Calculated properties

Crystal & Space group & Case & Functional & Remark & Result \\
\hline
Co (cobalt metal) & P6₃/mmc, no. 194 & Sn_Co at an edge ⟨a⟩ dislocation with a prismatic glide plane, Burgers vector 1/3⟨11-20⟩, line along [0001], glide plane (1-100), one defect per 8.2 Å of line & RPBE & - & nearest-neighbor distance of Sn in the bulk 2.61 Å; Löwdin partial charge of Sn in bulk material -0.68 e; Hirshfeld moment on the Sn atom in the bulk crystal 0.11 Bohr magnetons \\
additional tin atom in the amorphous InGaZnO₄ matrix & - & charge +4, mean over cells' lowest sites & r²SCAN & this method missed its lab check; a learned potential made the glass & nearest-neighbour distance from Sn 1.96 Å \\
Ru (elemental ruthenium) & P6₃/mmc, no. 194 & Sn_Ru at an edge ⟨a⟩ dislocation with a prismatic glide plane, Burgers vector 1/3⟨11-20⟩, line along [0001], glide plane (1-100), one defect per 8.5 Å of line & PBEsol & - & nearest-neighbor distance of Sn in the bulk 2.7 Å; Löwdin partial charge of Sn in bulk material -0.26 e \\
Ir & Fm-3m & Sn on Ir's site at the 1/2⟨110⟩ edge dislocation, Burgers vector 1/2⟨110⟩, line along ⟨112⟩, glide plane (111), one defect per 9.4 Å of line & PBEsol & - & nearest-neighbor distance of Sn in the bulk 2.75 Å; Löwdin partial charge of Sn in bulk material -0.25 e \\